r2SCAN run on NaMg3Tl3Pb [R-3m] finished: mass density = 7.72 g/cm3, cohesive energy = 1.99 eV per atom, density of states at the Fermi level = 0.392 per eV per atom
r2SCAN+rVV10 run on Cd4AsSe2Cl [Pm] finished: mass density = 5.21 g/cm3, energy above the lowest-energy combination of other phases = 57 meV atom⁻¹, cohesive energy = 2.51 eV per atom
r2SCAN+rVV10 run on Tc2O5F4 [P-1] finished: mass density = 4.11 g/cm3, cohesive energy = 4.59 eV per atom
r2SCAN+rVV10 run on SnGeP2Se6 [P1] finished: mass density = 4.66 g/cm3, energy above the lowest-energy combination of other phases = 36 meV atom⁻¹, cohesive energy = 3.31 eV per atom
r2SCAN run on LiBaI3 [Pm-3m] finished: mass density = 4.82 g/cm3, energy above the lowest-energy combination of other phases = 155 meV atom⁻¹, cohesive energy = 3.13 eV per atom
r2SCAN run on PbLuInS4 [Pnma] finished: mass density = 6.44 g/cm3, cohesive energy = 4.35 eV per atom
r2SCAN+rVV10 run on Sc4BI5 [C2/m] finished: mass density = 4.88 g/cm3, energy above the lowest-energy combination of other phases = -12 meV atom⁻¹, cohesive energy = 4.19 eV per atom, density of states at the Fermi level = 0.49 per eV per atom
r2SCAN+rVV10 run on Pt2GeSiSe2 [R3] finished: mass density = 10.00 g/cm3, energy above the lowest-energy combination of other phases = 12 meV atom⁻¹, cohesive energy = 5.09 eV per atom
r2SCAN+rVV10 run on ZnTe [P4_2/mnm] finished: mass density = 5.42 g/cm3, energy above the lowest-energy combination of other phases = 67 meV atom⁻¹, cohesive energy = 2.56 eV per atom [measured: ZnTe (F-43m): density = 5.636 g/cm³ (300 K), cohesive energy = 2.28 eV per atom (printed per chemical bond, four bonds per atom pair)]
r2SCAN run on CsTlF2 [R-3m] finished: mass density = 6.43 g/cm3, energy above the lowest-energy combination of other phases = 41 meV atom⁻¹, cohesive energy = 3.46 eV per atom
r2SCAN+rVV10 run on Bi8GaB23S48 [P1] finished: mass density = 3.33 g/cm3, cohesive energy = 4.40 eV per atom
r2SCAN run on Th3ScPb3Bi [Pm-3m] finished: mass density = 9.93 g/cm3, energy above the lowest-energy combination of other phases = 86 meV atom⁻¹, cohesive energy = 4.58 eV per atom, density of states at the Fermi level = 0.33 per eV per atom